Computed values

According to rev-vdW-DF2, the band of the umbrella of CH3 bonded to Hf (one mode per cell) at the reacting site after the step O-H* + Hf(MeCp)2Me(OMe) → O-Hf(MeCp)2Me* + MeOH on hydroxylated α-cristobalite SiO2(101) (single silanols, 4.9 OH/nm²) (cell covering 1.6 square nanometres) (remark: not checked against measurements; the product may have lower forms) has an infrared intensity (per cell, field normal to the surface) of 0.0 km/mol.